Calculated properties

Al (Fm-3m), in shear on (110) along [001], other stresses relaxed; r2SCAN (remark: past the first instability in r2SCAN); true stress in shear at 21% strain 8.83 GPa; true stress in shear at 24.5% strain 9.62 GPa; true stress in shear at 28% strain 10.1 GPa; true stress in shear at 31.5% strain 10.3 GPa; true stress in shear at 35% strain 10.0 GPa
amorphous HfO2/amorphous Al2O3 heterostructure, O atom (bonded to 1 Al at 1.75 Å and 2 Hf at 2.01 to 2.56 Å; 3.1 Å from the defect's centre; 1.3 Å into the amorphous Al2O3 from the interface) at an O vacancy (charge 0; 0.5 Å into the amorphous Al2O3 from the interface) in a stack; PBEsol ΔSCF on HSE06 geometries (remark: atoms' shifts narrowly missed their lab check; one small model of the interface; the band offset between the layers probably has the wrong sign); O 1s chemical shift from the average binding energy in the bulk-like region of the amorphous HfO2 in the absence of the defect 0.08 eV; ΔE_init(O 1s) relative to the mean binding energy inside defect-free a-HfO2 -0.16 eV; final-state contribution to the O 1s core-level shift relative to the mean line inside defect-free amorphous HfO2 0.24 eV
D022 tantalum trialuminide, Al3Ti-type structure; r2SCAN + Boltzmann transport (remark: this method missed its lab check); ρ_a(373 K), phonon-limited 29.0 uOhm cm; ρ_ph along the c axis at 373 K 29.7 uOhm cm; directionally averaged electron-phonon resistivity at 373 K 29.3 uOhm cm
silicon, substitutional Cr, ground-state structure at each charge state q; r2SCAN; relaxation volume in charge state -1 with the Fermi level at the valence band maximum 3.2 Å3; relaxation volume of the defect with charge -1, electron chemical potential at the CBM 6.0 Å3; minimum dE_f/dε over defect orientations for biaxial tensile strain in the (001) plane, q = -1, E_F at the VBM -66 meV/%; (dE_f/dε_∥)_max over orientations, (001) biaxial strain, tension positive, q = -1, E_F = E_VBM -3 meV/%; strain sensitivity of the defect formation energy under [110] uniaxial tensile stress, signed minimum over orientations (q = -1, Fermi level at VBM) -78 meV/%; strain coefficient of the formation energy (tension positive) for uniaxial loading along [110] with free lateral relaxation, most positive over orientations, charge -1, Fermi level at E_V 16 meV/%
noncrystalline SiO2 surface with 4.1 OH per 100 Å², etch step (*O)2SiF2 + CF2(g) → (*O)SiF2-CF2-*O (CF2 inserting into the Si-O back bond; once the site has reacted with 1 HF), 1.45 nm² cell, site where one silicon atom initially has bonds of 1.57 and 1.58 Å to fluorine and 1.59 and 1.61 Å to oxygen and loses the 1.61 Å bond; RPBE//r2SCAN+rVV10 (remark: not checked against measurements; one patch of a glass that a learned potential made; one site of one small amorphous model; the surface is metastable, as it has a lower form); E_ads of the reactant (negative if bound) -0.08 eV; product energy relative to the separated reactants -0.54 eV; relative energy of the product at the best site found (separated reactants as zero) -0.47 eV
zinc-blende BP (F-43m), Ta on B's site; HSE06 (remark: a charge may not be stable; unreliable, as a larger cell changes the relaxation energy greatly); average phonon energy for electron capture in charge state +1 25 meV
gas-phase reaction Ru(acac)2 → Ru(acac) + acac, acac: acetylacetonato; a collision-limit estimate on ωB97M(2)//PBE0-D3(BJ) (remark: not checked against measurements; a ground state's spin is unsure); log10(k∞,max/s⁻¹) at 200 °C -28.2; log10(k∞,max/s⁻¹) at 300 °C -19.6; log10(k∞,max/s⁻¹) at 400 °C -13.5
magnesia, defect pair of a N atom occupying an O lattice site and an interstitial H atom, q = 0; r2SCAN (remark: such values missed their lab check, which had only other elements; the frozen core may make Mg's shifts 10 to 20% too large); mean initial-state Mg 2p binding energy shift of 3 atoms at 2.0 Å from the defect centre, relative to the pristine crystal 0.07 eV; mean initial-state Mg 2p binding energy shift of 3 atoms at 2.4 Å from the defect centre, relative to the pristine crystal -0.14 eV; initial-state chemical shift of the magnesium 2p binding energy for one atom 3.1 Å from the centre of the defect, referenced to the perfect lattice 0.00 eV
substitutional C on the Se site in freestanding 1T-SnSe2 monolayer; HSE06 (remark: the same atoms are lower as another defect; such sites, shapes and spins missed their lab check); total spin moment, charge state 0 0.0 Bohr magnetons; nearest-neighbour C–Se distance in charge state 0 1.85 angstrom; Bader charge of C for the defect in charge state 0 -0.99 e; total spin moment, charge state -1 1 Bohr magnetons; nearest-neighbour C–Sn distance in charge state -1 2.19 angstrom; Bader charge of C for the defect in charge state -1 -1.06 e
the gas-phase ion-pair formation e⁻ + nPrCHO → nPr⁺ (rearranged) + HCO⁻ + e⁻, parent molecule: butanal; ωB97M-V//ωB97X-D3(BJ) (remark: not checked against measurements); 0 K thermochemical threshold energy 10.27 eV
the aqueous cleavage of the Si-O bond of Si(OSiH3)2Cl-OSiH3 (a cluster model of SiO2) by OH⁻, 3 further explicit waters, etchant at 1 mol/L, associative path; ωB97M-V/SMD//B3LYP-D4 (remark: this method missed its lab check; the change with temperature is unreliable); ΔG‡ at 80 °C (maximum rise in G from the reactants or any prior minimum) 71.6 kJ/mol; base-10 logarithm of the per-bond Eyring rate in s⁻¹ at 80 °C and an etchant concentration of 1 mol L⁻¹ 2.3
aqueous half-reaction [Fe(OH)3(H2O)3] + e⁻ ⇌ [Fe(OH)3(H2O)]⁻ + 2 H2O; ωB97M-V/SMD//B3LYP-D4 with 12 explicit outer waters (remark: the method's mean absolute error on like measurements is 0.19 V); E° vs SHE -0.12 V
non-crystalline HfO2 with 6.7 surface OH groups per square nanometer, reaction O-H* + HfCl4 → O-HfCl3* + HCl at a full inhibitor layer of butylamine (bound by BuNH2 + OH* → C4H10N* + H2O; 4.2 per nm²), supercell area of 1.19 nm²; HSE06-D3(BJ)//r2SCAN+rVV10 (remark: not checked against measurements; one patch of a glass that a learned potential made); reaction energy between isolated reactants and isolated products -0.71 eV
CHCHCHCC adsorbed on Si-terminated hexagonal MoSi2(10-11); optB88-vdW//rev-vdW-DF2 (remark: the same calculation in rev-vdW-DF2 missed its lab check); ΔE_form (ref. CH4(g) and H2(g)) 5.49 eV
the reaction Ru(CH3)Cp(CO)2* → Ru(CH2)Cp(CO)2* + H* on Ru(0001); RPBE//rev-vdW-DF2 (remark: this method puts whole depositions too far uphill); reaction energy at infinite separation of the adsorbed species -0.60 eV
CH2CHCH2-covered Co(0001), A = 0.85 nm²; rev-vdW-DF2 (remark: not checked against measurements); mean energy of formation per adsorbate from CH4(g) and H2(g) at 1.2 per nm² 1.89 eV; mean energy of formation per adsorbate from CH4(g) and H2(g) at 2.4 per nm² 1.98 eV; mean energy of formation per adsorbate from CH4(g) and H2(g) at 3.5 per nm² 2.04 eV; mean energy of formation per adsorbate from CH4(g) and H2(g) at 4.7 per nm² 2.49 eV; mean energy of formation per adsorbate from CH4(g) and H2(g) at 5.9 per nm² 2.89 eV
reaction Ir(EtCp)(cod)* → Ir(cyclo[CH2CH2CHCHCH2CHCHCH])(EtCp)* + H* on Al/Ir-terminated IrAl(110), cod: 1,5-cyclooctadiene; harmonic transition-state theory on r2SCAN+rVV10//rev-vdW-DF2 (remark: the same calculation in rev-vdW-DF2 missed its lab check on barriers); log10 k_f(200 °C) in s⁻¹ 9.5; log10 k_f(300 °C) in s⁻¹ 10.1; log10 k_f(400 °C) in s⁻¹ 10.6; log₁₀(k_−1/s⁻¹), reverse step, per site with θ = 1 for each reacting adsorbate, T = 300 °C -6.1; base-10 logarithm of the reactive sticking coefficient at 300 °C 0.0
polar orthorhombic (Pca21) ZrO2 with Co on 6.25% of the cation sites and compensating vacancies on 3.12% of the O sites, stress-free, one quasi-random Zr30Co2O62 cell, uniform polarization reversal with oxygen crossing the cation planes, through Pbcm; LDA (remark: the same calculation in r2SCAN+rVV10 missed its lab check; real films switch at far lower fields); ideal coercive field from the steepest point of the switching energy profile, forward 13.2 MV/cm; backward intrinsic coercive field (maximum-slope estimate from the switching path) 13.2 MV/cm
self-trapped holes (a peroxide at charge +2) in amorphous In-Ga-Zn oxide (In:Ga:Zn = 2:3:1), on atoms within a few Å of an O site at the top of the valence band, originally bonded to Zn at 1.90 Å, Zn at 1.92 Å, In at 2.07 Å, Fermi level at the conduction band minimum, against the perfect film; DD-PBE0 (remark: a learned potential made the glass; not checked against measurements, and a related check on crystals missed; one site in one model); energy required to form the defect in charge state +2 4.15 eV
bare alpha-Al2O3 (0001), Al atom (bonded to 3 C, and to O and Al of the surface) of intact adsorbed AlEt3, adsorption density 0.73 nm⁻²; PBEsol ΔSCF on r2SCAN+rVV10 geometries (remark: its lab check passed, but had no case like this; at best metastable, as a reacted form is lower); XPS chemical shift of Al 2p3/2 from the substrate component -0.24 eV
amorphous In-Zn mixed oxide with a molar In-to-Zn ratio of 1:3, Zn atom (bonded to 4 O; 2.36 Å from the defect) at interstitial H (charge +1; as a hydroxyl; nearest metals Zn at 2.3 Å, Zn at 2.4 Å, Zn at 2.4 Å, Zn at 2.6 Å and Zn at 2.6 Å); HSE06 on r2SCAN geometries (remark: such values missed their lab check; a learned potential made the glass); ⁶⁷Zn quadrupole coupling constant (C_Q) 12.6 MHz
SiF3-GeH3 + H2O2 reaction in water (Si–Ge bond oxidation, cluster model of SiGe), explicit solvation by 3 extra waters, 1 molar etchant, oxidation in more than one elementary step; r2SCAN-D4/SMD//B3LYP-D4 (remark: this method missed its lab check); Gibbs free energy of association of the separated reactants into the reactant complex at 25 °C 25.2 kJ/mol; ΔG‡(TS1) vs. separated reactants (Si–O formation + H transfer, 25 °C) 24.1 kJ/mol; Gibbs free energy of the intermediate (adduct) relative to the separated reactants at 25 °C 18.0 kJ/mol; TS2 free energy at 25 °C referenced to infinitely separated reactants (Ge-O bond making, Si-Ge and O-O bond breaking, H transfer) 10.9 kJ/mol; Gibbs free energy change from the separated reactants to the product complex at 25 °C -455.4 kJ/mol
4H-silicon carbide (P63mc), defect pair of a Ti atom occupying a Si lattice site and the C vacancy, hexagonal C site plus cubic (k) Si site, M(q = -1) = 1 μ_B, M(q = -2) = 0 μ_B; DD-r2SCAN (remark: such values missed their lab check); E_rel (q = -1, from the q = -2 geometry) 0.44 eV; Huang-Rhys parameter for charge state -1, from the relaxed geometry of charge state -2 7.9; ħω_eff, charge state q = -1, along the -1/-2 configuration coordinate 49 meV; E_rel (q = -2, from the q = -1 geometry) 0.44 eV; Huang-Rhys parameter for charge state -2, from the relaxed geometry of charge state -1 7.7; ħω_eff, charge state q = -2, along the -1/-2 configuration coordinate 50 meV
single tungsten adatom on tungsten (110) with tin on a quarter of the top-layer lattice sites; RPBE (remark: not checked against measurements; the added element's arrangement is assumed); adatom migration barrier for hopping in the most favorable direction 2.168 eV; adatom–surface atom exchange barrier, E_ex 1.816 eV
Zr2Rh (I4/mcm), r2SCAN structure; r2SCAN (remark: the lattice has imaginary phonons at 295 K in one or more functionals); (ρ₀λ)_a, constant mean free path 10.3 ×10⁻¹⁶ Ω m²; ρ₀λ product along c (constant mean free path approximation) 12.2 ×10⁻¹⁶ Ω m²; ρ·λ (constant-MFP model, with ρ taken as 3/Tr σ) 10.8 ×10⁻¹⁶ Ω m²
iridium (Fm-3m); r2SCAN (remark: not checked against measurements); bulk Sharvin conductance per unit area in the [1-10] direction at 300 K 2.01 ×10¹⁵ S/m²
gaseous Rh(NH3), name: amminerhodium; PBE0-D3(BJ)//ωB97X-D3(BJ) (remark: not checked against measurements); ionisation energy (vertical) 5.95 eV; IP_ad 5.97 eV
2H-tungsten disulphide (P63/mmc), Re atom occupying a W lattice site; DD-RSH-CAM; photoluminescence linewidth at 300 K for recombination of a valence-band hole with the defect in charge state 0 0.27 eV
Ti(CH3CH(CH3)O)4 adsorbed on Si-terminated C54-TiSi2(111) precovered with 8.8 Si per nm², A = 1.82 nm²; rev-vdW-DF2 (remark: the search may have missed a lower arrangement of the layer); d_min(O–Si), adsorbate O to surface Si 1.80 angstrom; longest intra-adsorbate C-C bond length 1.52 angstrom; longest Ti–O bond in the adsorbed species 2.02 angstrom; longest C–O bond in the adsorbed species 1.51 angstrom
pristine Mo(110), surface Mo atom (bonded to 10 Mo, and to C and Al of the adsorbate; 0.1 Å above the adsorbate-free surface's top heavy atom) beside the adsorbed product of the step AlMe2* → AlMe* + Me* (earlier: AlMe3 monomer dissociates at its bond to Me), adsorption density 0.89 nm⁻²; r2SCAN+rVV10 (remark: the product may have lower forms); length of the shortest molybdenum–molybdenum bond 2.70 angstrom; longest Mo–Mo bond 3.17 angstrom; r(Mo_surf–C_ads) 2.32 angstrom; r(Mo_surf–Al_ads) 3.08 angstrom
gallium(III) nitride, defect pair of an O atom occupying a N lattice site and an interstitial H atom, charge 0, Cs symmetry, atom: the defect's H, with 3 Ga as neighbours; r2SCAN; largest eigenvalue of the on-site force-constant matrix (all other atoms held fixed) 11.8 eV/Å²; self-force constant along the middle principal axis with the rest of the lattice frozen 5.90 eV/Å²; smallest eigenvalue of the on-site force-constant matrix with all other atoms held fixed 4.41 eV/Å²; decrease in harmonic zero-point energy on replacing hydrogen with deuterium 74 meV
I atom loss from gaseous InHI2 to form InHI; r2SCAN-D4//ωB97X-D3(BJ) (remark: not checked against measurements); BDE(0 K) 2.74 eV